DFT results

1. monoclinic Co$_5$Ga in No. 12: DFT-r2SCAN crystal elongation from the Wulff construction 1, flatness of the minimum-surface-energy crystal shape 1.02, Wulff-shape surface energy Σγ_hkl A$_{hkl}$/ΣA_hkl 2.051 J/m^2, E$_f$ of a 5 nm nanoparticle 0.163 eV atom⁻¹, equilibrium morphology sphericity 0.94
2. monoclinic Hg$_2$ZnSe$_3$ in No. 9: r2SCAN+rVV10 crystal elongation from the Wulff construction 1.01, flatness of the minimum-surface-energy crystal shape 1.012, surface area fraction of the dominant form on the equilibrium crystal shape 33 %, Wulff-shape surface energy Σγ_hkl A$_{hkl}$/ΣA_hkl 0.38 J/m^2, E$_f$ of a 5 nm nanoparticle -0.340 eV atom⁻¹, equilibrium morphology sphericity 0.90
3. HfTa2C2 in Immm: DFT-r2SCAN crystal elongation from the Wulff construction 1.01, flatness of the minimum-surface-energy crystal shape 1.04, surface area fraction of the dominant form on the equilibrium crystal shape 60 %, Wulff-shape surface energy Σγ_hkl A$_{hkl}$/ΣA_hkl 2.33 J/m^2, E$_f$ of a 5 nm nanoparticle -0.483 eV atom⁻¹, equilibrium morphology sphericity 0.84
4. hexagonal ScTaN$_2$ in No. 194: DFT-r2SCAN crystal elongation from the Wulff construction 1.2, flatness of the minimum-surface-energy crystal shape 1, surface area fraction of the dominant form on the equilibrium crystal shape 37.1 %, Wulff-shape surface energy Σγ_hkl A$_{hkl}$/ΣA_hkl 2.57 J/m^2, E$_f$ of a 5 nm nanoparticle -1.650 eV atom⁻¹, equilibrium morphology sphericity 0.95
5. monoclinic Ce$_4$OsGa in No. 15: r2SCAN+rVV10 crystal elongation from the Wulff construction 1.05, flatness of the minimum-surface-energy crystal shape 1.144, surface area fraction of the dominant form on the equilibrium crystal shape 18 %, Wulff-shape surface energy Σγ_hkl A$_{hkl}$/ΣA_hkl 1.18 J/m^2, E$_f$ of a 5 nm nanoparticle -0.057 eV atom⁻¹, equilibrium morphology sphericity 0.96
6. Ba4O3 in R-3m: r2SCAN+rVV10 crystal elongation from the Wulff construction 1.1, flatness of the minimum-surface-energy crystal shape 1, Wulff-shape surface energy Σγ_hkl A$_{hkl}$/ΣA_hkl 0.46 J/m^2, E$_f$ of a 5 nm nanoparticle -2.286 eV atom⁻¹, equilibrium morphology sphericity 0.91
7. orthorhombic Na$_6$HgBi$_5$ in No. 65: r2SCAN+rVV10 crystal elongation from the Wulff construction 1.3, flatness of the minimum-surface-energy crystal shape 1.012, surface area fraction of the dominant form on the equilibrium crystal shape 45 %, Wulff-shape surface energy Σγ_hkl A$_{hkl}$/ΣA_hkl 0.40 J/m^2, E$_f$ of a 5 nm nanoparticle -0.273 eV atom⁻¹, equilibrium morphology sphericity 0.91
8. orthorhombic Hf$_5$Ge$_4$ in No. 62: DFT-r2SCAN crystal elongation from the Wulff construction 1.02, flatness of the minimum-surface-energy crystal shape 1.06, surface area fraction of the dominant form on the equilibrium crystal shape 17 %, Wulff-shape surface energy Σγ_hkl A$_{hkl}$/ΣA_hkl 1.748 J/m^2, E$_f$ of a 5 nm nanoparticle -0.508 eV atom⁻¹, equilibrium morphology sphericity 0.96
9. monoclinic ScHf$_5$N$_3$ in No. 12: DFT-r2SCAN crystal elongation from the Wulff construction 1.02, flatness of the minimum-surface-energy crystal shape 1.03, Wulff-shape surface energy Σγ_hkl A$_{hkl}$/ΣA_hkl 2.11 J/m^2, E$_f$ of a 5 nm nanoparticle -1.088 eV atom⁻¹, equilibrium morphology sphericity 0.94
10. TlTaO4 in P2/c: DFT-r2SCAN crystal elongation from the Wulff construction 1.33, flatness of the minimum-surface-energy crystal shape 1.39, surface area fraction of the dominant form on the equilibrium crystal shape 30 %, Wulff-shape surface energy Σγ_hkl A$_{hkl}$/ΣA_hkl 0.913 J/m^2, E$_f$ of a 5 nm nanoparticle -2.058 eV atom⁻¹, equilibrium morphology sphericity 0.90
11. orthorhombic TiRuGe in No. 46: DFT-r2SCAN crystal elongation from the Wulff construction 1.02, flatness of the minimum-surface-energy crystal shape 1.11, surface area fraction of the dominant form on the equilibrium crystal shape 38 %, Wulff-shape surface energy Σγ_hkl A$_{hkl}$/ΣA_hkl 2.01 J/m^2, E$_f$ of a 5 nm nanoparticle -0.487 eV atom⁻¹, equilibrium morphology sphericity 0.95
12. tetragonal Fe$_5$Sn$_7$ in No. 107: DFT-r2SCAN crystal elongation from the Wulff construction 1, flatness of the minimum-surface-energy crystal shape 1.125, surface area fraction of the dominant form on the equilibrium crystal shape 47 %, Wulff-shape surface energy Σγ_hkl A$_{hkl}$/ΣA_hkl 0.75 J/m^2, E$_f$ of a 5 nm nanoparticle 0.272 eV atom⁻¹, equilibrium morphology sphericity 0.95
13. monoclinic lanthanum oxyorthosilicate: DFT-r2SCAN crystal elongation from the Wulff construction 1.1, flatness of the minimum-surface-energy crystal shape 1.12, surface area fraction of the dominant form on the equilibrium crystal shape 25 %, Wulff-shape surface energy Σγ_hkl A$_{hkl}$/ΣA_hkl 0.91 J/m^2, E$_f$ of a 5 nm nanoparticle -3.494 eV atom⁻¹, equilibrium morphology sphericity 0.91
14. monoclinic SrPd$_2$Bi$_2$ in No. 11: r2SCAN+rVV10 crystal elongation from the Wulff construction 1.03, flatness of the minimum-surface-energy crystal shape 1.05, surface area fraction of the dominant form on the equilibrium crystal shape 22 %, Wulff-shape surface energy Σγ_hkl A$_{hkl}$/ΣA_hkl 0.809 J/m^2, E$_f$ of a 5 nm nanoparticle -0.476 eV atom⁻¹, equilibrium morphology sphericity 0.95
15. orthorhombic Cu$_2$GeSe$_2$S in No. 44: r2SCAN+rVV10 crystal elongation from the Wulff construction 1.1, flatness of the minimum-surface-energy crystal shape 1.087, surface area fraction of the dominant form on the equilibrium crystal shape 47 %, Wulff-shape surface energy Σγ_hkl A$_{hkl}$/ΣA_hkl 0.48 J/m^2, E$_f$ of a 5 nm nanoparticle -0.224 eV atom⁻¹, equilibrium morphology sphericity 0.88
16. orthorhombic YAlC in No. 63: r2SCAN+D4 crystal elongation from the Wulff construction 1.06, flatness of the minimum-surface-energy crystal shape 1.05, surface area fraction of the dominant form on the equilibrium crystal shape 45 %, Wulff-shape surface energy Σγ_hkl A$_{hkl}$/ΣA_hkl 1.54 J/m^2, E$_f$ of a 5 nm nanoparticle -0.309 eV atom⁻¹, equilibrium morphology sphericity 0.89
17. trigonal Hf$_2$CoCuGe$_2$ in No. 156: DFT-r2SCAN crystal elongation from the Wulff construction 1, flatness of the minimum-surface-energy crystal shape 1.17, surface area fraction of the dominant form on the equilibrium crystal shape 20 %, Wulff-shape surface energy Σγ_hkl A$_{hkl}$/ΣA_hkl 2.047 J/m^2, E$_f$ of a 5 nm nanoparticle -0.328 eV atom⁻¹, equilibrium morphology sphericity 0.97
18. C14 zirconium dialuminide: DFT-r2SCAN crystal elongation from the Wulff construction 1.02, flatness of the minimum-surface-energy crystal shape 1, surface area fraction of the dominant form on the equilibrium crystal shape 26 %, Wulff-shape surface energy Σγ_hkl A$_{hkl}$/ΣA_hkl 1.77 J/m^2, E$_f$ of a 5 nm nanoparticle -0.368 eV atom⁻¹, equilibrium morphology sphericity 0.98
19. pyrochlore manganese pyroantimonate: DFT-r2SCAN crystal elongation from the Wulff construction 1, flatness of the minimum-surface-energy crystal shape 1
20. Zr2TaTe6 in C2/m: optB86b-vdW crystal elongation from the Wulff construction 1.03, flatness of the minimum-surface-energy crystal shape 2.47, surface area fraction of the dominant form on the equilibrium crystal shape 51 %, Wulff-shape surface energy Σγ_hkl A$_{hkl}$/ΣA_hkl 0.40 J/m^2, E$_f$ of a 5 nm nanoparticle -0.580 eV atom⁻¹, equilibrium morphology sphericity 0.79
21. tetragonal Ti$_5$Mn$_4$Ag in No. 123: DFT-r2SCAN crystal elongation from the Wulff construction 1, flatness of the minimum-surface-energy crystal shape 1.38
22. orthorhombic Na$_2$LiRhH$_4$ in No. 63: DFT-r2SCAN crystal elongation from the Wulff construction 1.16, flatness of the minimum-surface-energy crystal shape 1.1, surface area fraction of the dominant form on the equilibrium crystal shape 36 %, Wulff-shape surface energy Σγ_hkl A$_{hkl}$/ΣA_hkl 0.35 J/m^2, E$_f$ of a 5 nm nanoparticle -0.330 eV atom⁻¹, equilibrium morphology sphericity 0.86
23. TiNb3C4 in Cmmm: DFT-r2SCAN crystal elongation from the Wulff construction 1, flatness of the minimum-surface-energy crystal shape 1.047, Wulff-shape surface energy Σγ_hkl A$_{hkl}$/ΣA_hkl 1.61 J/m^2, E$_f$ of a 5 nm nanoparticle -0.580 eV atom⁻¹, equilibrium morphology sphericity 0.81
24. TlAgSe in Pnma: r2SCAN+rVV10 crystal elongation from the Wulff construction 1.03, flatness of the minimum-surface-energy crystal shape 1.1, surface area fraction of the dominant form on the equilibrium crystal shape 29 %, Wulff-shape surface energy Σγ_hkl A$_{hkl}$/ΣA_hkl 0.46 J/m^2, E$_f$ of a 5 nm nanoparticle -0.215 eV atom⁻¹, equilibrium morphology sphericity 0.95
25. orthorhombic Ba$_4$In$_6$O$_{13}$ in No. 45: r2SCAN+rVV10 crystal elongation from the Wulff construction 1.14
26. hexagonal La$_6$RuBi$_2$ in No. 189: r2SCAN+rVV10 crystal elongation from the Wulff construction 1.07, flatness of the minimum-surface-energy crystal shape 1, surface area fraction of the dominant form on the equilibrium crystal shape 32 %, Wulff-shape surface energy Σγ_hkl A$_{hkl}$/ΣA_hkl 0.88 J/m^2, E$_f$ of a 5 nm nanoparticle -0.469 eV atom⁻¹, equilibrium morphology sphericity 0.97
27. monoclinic Ti$_3$Fe$_5$P$_4$ in No. 6: DFT-r2SCAN crystal elongation from the Wulff construction 1.03, flatness of the minimum-surface-energy crystal shape 1.012, surface area fraction of the dominant form on the equilibrium crystal shape 35 %, Wulff-shape surface energy Σγ_hkl A$_{hkl}$/ΣA_hkl 1.81 J/m^2, E$_f$ of a 5 nm nanoparticle -0.625 eV atom⁻¹, equilibrium morphology sphericity 0.92
28. V3B2 in P4/mbm: DFT-r2SCAN crystal elongation from the Wulff construction 1, flatness of the minimum-surface-energy crystal shape 1.064, surface area fraction of the dominant form on the equilibrium crystal shape 38 %, Wulff-shape surface energy Σγ_hkl A$_{hkl}$/ΣA_hkl 3.73 J/m^2, E$_f$ of a 5 nm nanoparticle -0.512 eV atom⁻¹, equilibrium morphology sphericity 0.96
29. Li2SmAu3 in P63/mmc: DFT-r2SCAN crystal elongation from the Wulff construction 1, flatness of the minimum-surface-energy crystal shape 1.094, surface area fraction of the dominant form on the equilibrium crystal shape 27 %, Wulff-shape surface energy Σγ_hkl A$_{hkl}$/ΣA_hkl 0.90 J/m^2, E$_f$ of a 5 nm nanoparticle -0.544 eV atom⁻¹, equilibrium morphology sphericity 0.97
30. C54 TiGe2 in Fddd: DFT-r2SCAN crystal elongation from the Wulff construction 1.19, flatness of the minimum-surface-energy crystal shape 1.05, surface area fraction of the dominant form on the equilibrium crystal shape 52.5 %, Wulff-shape surface energy Σγ_hkl A$_{hkl}$/ΣA_hkl 1.34 J/m^2, E$_f$ of a 5 nm nanoparticle -0.226 eV atom⁻¹, equilibrium morphology sphericity 0.95
31. Sr8Bi5As in I-4: r2SCAN+rVV10 (remark: with most of the surface rearranged) crystal elongation from the Wulff construction 1.03, flatness of the minimum-surface-energy crystal shape 1, surface area fraction of the dominant form on the equilibrium crystal shape 23 %, Wulff-shape surface energy Σγ_hkl A$_{hkl}$/ΣA_hkl 0.63 J/m^2, E$_f$ of a 5 nm nanoparticle -0.953 eV atom⁻¹, equilibrium morphology sphericity 0.96
32. Ca2ScSbO6 in P21/c: DFT-r2SCAN crystal elongation from the Wulff construction 1.03, flatness of the minimum-surface-energy crystal shape 1.01, surface area fraction of the dominant form on the equilibrium crystal shape 23 %, Wulff-shape surface energy Σγ_hkl A$_{hkl}$/ΣA_hkl 1.462 J/m^2, E$_f$ of a 5 nm nanoparticle -2.824 eV atom⁻¹, equilibrium morphology sphericity 0.93